Q: What does DFT (r2SCAN) give for gallium hopping between interstitial positions in alpha-Al2O3 [R-3c, #167] (path: the lowest for long-range travel, charge +1) (remark: not checked against measurements)?
A: The migration barrier is 1.84 eV.

Q: What does hybrid DFT (HSE06) give for Ru migration by the interstitial mechanism in HfO2 [Pca21] (path: the lowest for long-range travel along one line, charge +1) (remark: not checked against measurements)?
A: The migration barrier is 2.60 eV.

Q: What does RPBE give for Re migration by the vacancy mechanism in fluorite-type CoSi2 [Fm-3m] (path: the lowest for long-range travel, on Co's site, paired with a vacancy of Co) (remark: not checked against measurements)?
A: The migration barrier is 2.14 eV, the pressure derivative of the migration barrier, dE_m/dP is 4.4 Å^3, the strain derivative of the migration barrier for biaxial strain in the (001) plane (tensile positive), minimum over orientations is -136 meV/%, the biaxial strain sensitivity of the activation energy for migration, (001) plane, tension positive, signed maximum over orientations is 57 meV/%, the (∂Em/∂ε)_min over orientations, uniaxial stress along [100], tension positive is -67 meV/% and the highest change in migration barrier per unit tensile strain over all orientations, uniaxial stress along [100] is 51 meV/%.

Q: What does RPBE give for a vacancy (VW) in W [Im-3m, #229] (in a larger cell of 250 sites) (remark: the same calculation in r2SCAN missed its lab check on diffusion in compounds, but not in pure metals)?
A: The migration barrier is 1.67 eV.